DFT (r2SCAN) run on Ce₂ReAl₃ (P6₃/mmc, no. 194) finished: mean net atomic charge of Ce from Bader analysis = 1.12 e, mean net atomic charge of Re from Bader analysis = -3.17 e, mean net atomic charge of Al from Bader analysis = 0.31 e
DFT (r2SCAN) run on LaCoNiGe₂ (I4̄m2, no. 119) finished: mean net atomic charge of La from Bader analysis = 1.53 e, mean net atomic charge of Co from Bader analysis = -0.15 e, mean net atomic charge of Ni from Bader analysis = -0.33 e, mean net atomic charge of Ge from Bader analysis = -0.53 e
r2SCAN+rVV10 run on Ca2GeSe4 (P21) finished: mean net atomic charge of Ca from Bader analysis = 1.52 e, mean net atomic charge of Ge from Bader analysis = 1.02 e, mean net atomic charge of Se from Bader analysis = -1.02 e
DFT (r2SCAN) run on ZrFePd₆ (P4/mmm, no. 123) finished: mean net atomic charge of Zr from Bader analysis = 1.81 e, mean net atomic charge of Fe from Bader analysis = 0.83 e, mean net atomic charge of Pd from Bader analysis = -0.44 e
DFT (r2SCAN) run on ScZr₃Ru₄ (R3̄m, no. 166) finished: mean net atomic charge of Sc from Bader analysis = 1.54 e, mean net atomic charge of Zr from Bader analysis = 1.55 e, mean net atomic charge of Ru from Bader analysis = -1.55 e
r2SCAN+rVV10 run on C₂₆H₂₀B₂Br₂N₄O₄ (P1̄, no. 2) finished: mean net atomic charge of C from Bader analysis = 0.11 e, mean net atomic charge of H from Bader analysis = 0.19 e, mean net atomic charge of B from Bader analysis = 2.31 e, mean net atomic charge of O from Bader analysis = -1.45 e, mean net atomic charge of N from Bader analysis = -1.28 e, mean net atomic charge of Br from Bader analysis = -0.13 e
DFT (r2SCAN) run on Li₃YbSb₂ (P3̄m1, no. 164) finished: mean net atomic charge of Li from Bader analysis = 0.86 e, mean net atomic charge of Yb from Bader analysis = 1.50 e, mean net atomic charge of Sb from Bader analysis = -2.04 e
DFT (r2SCAN) run on Ti₆C₂O (P4₂/mnm, no. 136) finished: mean net atomic charge of Ti from Bader analysis = 1.06 e, mean net atomic charge of C from Bader analysis = -2.42 e, mean net atomic charge of O from Bader analysis = -1.54 e
DFT (r2SCAN) run on AmRe₃O₁₂ (P6₃/m, no. 176) finished: mean net atomic charge of Am from Bader analysis = 2.35 e, mean net atomic charge of Re from Bader analysis = 2.96 e, mean net atomic charge of O from Bader analysis = -0.94 e
r2SCAN+U+rVV10 run on Co(NO₃)₂·2H₂O (P2₁/c, no. 14) finished: mean net atomic charge of Co from Bader analysis = 1.49 e, mean net atomic charge of N from Bader analysis = 0.91 e, mean net atomic charge of H from Bader analysis = 0.64 e, mean net atomic charge of O from Bader analysis = -0.73 e
DFT (r2SCAN) run on BaNiZn₂Ga (P4/mmm, no. 123) finished: mean net atomic charge of Ba from Bader analysis = 1.09 e, mean net atomic charge of Ni from Bader analysis = -0.66 e, mean net atomic charge of Zn from Bader analysis = -0.12 e, mean net atomic charge of Ga from Bader analysis = -0.18 e
DFT (r2SCAN) run on LuPdIn (P-62m) finished: mean net atomic charge of Lu from Bader analysis = 1.63 e, mean net atomic charge of Pd from Bader analysis = -1.40 e, mean net atomic charge of In from Bader analysis = -0.22 e
DFT (r2SCAN) run on Rh₆Ga₅Sn (Cmmm, no. 65) finished: mean net atomic charge of Rh from Bader analysis = -0.66 e, mean net atomic charge of Ga from Bader analysis = 0.64 e, mean net atomic charge of Sn from Bader analysis = 0.78 e
DFT (r2SCAN) run on VIrSi (Pnma) finished: mean net atomic charge of V from Bader analysis = 1.21 e, mean net atomic charge of Ir from Bader analysis = -2.14 e, mean net atomic charge of Si from Bader analysis = 0.93 e
DFT (r2SCAN) run on SrRh6Sn3Sb (P-6m2) finished: mean net atomic charge of Sr from Bader analysis = 1.38 e, mean net atomic charge of Rh from Bader analysis = -0.55 e, mean net atomic charge of Sn from Bader analysis = 0.41 e, mean net atomic charge of Sb from Bader analysis = 0.66 e
DFT (r2SCAN) run on Y₃Co₂Pt (P4/mmm, no. 123) finished: mean net atomic charge of Y from Bader analysis = 1.53 e, mean net atomic charge of Co from Bader analysis = -1.41 e, mean net atomic charge of Pt from Bader analysis = -1.78 e
DFT (r2SCAN) run on W₇Co₆ (R3̄m, no. 166) finished: mean net atomic charge of W from Bader analysis = 0.37 e, mean net atomic charge of Co from Bader analysis = -0.43 e
r2SCAN+rVV10 run on Tl3ThNp2Te6 (C2/m) finished: mean net atomic charge of Tl from Bader analysis = 0.49 e, mean net atomic charge of Th from Bader analysis = 1.92 e, mean net atomic charge of Np from Bader analysis = 1.56 e, mean net atomic charge of Te from Bader analysis = -1.09 e
DFT (r2SCAN) run on Ag₃S₂Br₂ (C2/m, no. 12) finished: mean net atomic charge of Ag from Bader analysis = 0.53 e, mean net atomic charge of S from Bader analysis = -0.27 e, mean net atomic charge of Br from Bader analysis = -0.53 e
DFT (r2SCAN) run on SrRh₂Ga₃ (P6/mmm, no. 191) finished: mean net atomic charge of Sr from Bader analysis = 1.33 e, mean net atomic charge of Rh from Bader analysis = -0.85 e, mean net atomic charge of Ga from Bader analysis = 0.12 e
DFT (r2SCAN) run on Ti₈Al₄CO₃ (P3̄m1, no. 164) finished: mean net atomic charge of Ti from Bader analysis = 1.21 e, mean net atomic charge of Al from Bader analysis = -0.81 e, mean net atomic charge of C from Bader analysis = -2.01 e, mean net atomic charge of O from Bader analysis = -1.48 e
DFT (r2SCAN) run on Ni₂RhAl₃ (P4/mmm, no. 123) finished: mean net atomic charge of Ni from Bader analysis = -1.80 e, mean net atomic charge of Rh from Bader analysis = -2.19 e, mean net atomic charge of Al from Bader analysis = 1.93 e
DFT (r2SCAN) run on HfNH (F4̄3m, no. 216) finished: mean net atomic charge of Hf from Bader analysis = 2.42 e, mean net atomic charge of N from Bader analysis = -1.77 e, mean net atomic charge of H from Bader analysis = -0.65 e
r2SCAN+U run on MgCoSnO₄ (Imma, no. 74) finished: mean net atomic charge of Mg from Bader analysis = 1.75 e, mean net atomic charge of Co from Bader analysis = 1.37 e, mean net atomic charge of Sn from Bader analysis = 2.53 e, mean net atomic charge of O from Bader analysis = -1.41 e
DFT (r2SCAN) run on Mn₂Au₆Al (P4₂/mnm, no. 136) finished: mean net atomic charge of Mn from Bader analysis = 1.06 e, mean net atomic charge of Au from Bader analysis = -0.69 e, mean net atomic charge of Al from Bader analysis = 2.00 e
DFT (r2SCAN) run on La₂ScRhPd₂Sn₃ (Amm2, no. 38) finished: mean net atomic charge of La from Bader analysis = 1.44 e, mean net atomic charge of Sc from Bader analysis = 1.60 e, mean net atomic charge of Rh from Bader analysis = -1.15 e, mean net atomic charge of Pd from Bader analysis = -1.29 e, mean net atomic charge of Sn from Bader analysis = -0.25 e
DFT (r2SCAN) run on GdYbCd₂ (Fm3̄m, no. 225) finished: mean net atomic charge of Gd from Bader analysis = 1.26 e, mean net atomic charge of Yb from Bader analysis = 1.25 e, mean net atomic charge of Cd from Bader analysis = -1.26 e
DFT (r2SCAN) run on MgHfIrPt (F4̄3m, no. 216) finished: mean net atomic charge of Mg from Bader analysis = 1.62 e, mean net atomic charge of Hf from Bader analysis = 1.86 e, mean net atomic charge of Ir from Bader analysis = -1.81 e, mean net atomic charge of Pt from Bader analysis = -1.68 e
DFT (r2SCAN) run on Ac₃Cu₂AlO₉ (P3̄m1, no. 164) finished: mean net atomic charge of Cu from Bader analysis = 1.41 e, mean net atomic charge of Al from Bader analysis = 2.58 e, mean net atomic charge of Ac from Bader analysis = 2.29 e, mean net atomic charge of O from Bader analysis = -1.36 e
DFT (r2SCAN) run on YSc₂AuC (P4/mmm, no. 123) finished: mean net atomic charge of Y from Bader analysis = 1.72 e, mean net atomic charge of Sc from Bader analysis = 1.59 e, mean net atomic charge of Au from Bader analysis = -2.55 e, mean net atomic charge of C from Bader analysis = -2.34 e
DFT (r2SCAN) run on ScHf3Ir2 (Pmc21) finished: mean net atomic charge of Sc from Bader analysis = 1.54 e, mean net atomic charge of Hf from Bader analysis = 1.46 e, mean net atomic charge of Ir from Bader analysis = -2.97 e
DFT (r2SCAN) run on Ba3InSb2O9 (P-3m1) finished: mean net atomic charge of Ba from Bader analysis = 1.60 e, mean net atomic charge of In from Bader analysis = 1.95 e, mean net atomic charge of Sb from Bader analysis = 2.74 e, mean net atomic charge of O from Bader analysis = -1.36 e